First-principles data

According to DFT (r2SCAN), TiTaSiGe [Pmm2] (uniaxial strain ε = +2% along [010]) has a first-shell Si bond distance (max.) of 2.711 angstrom and an average transverse strain of -0.687 %.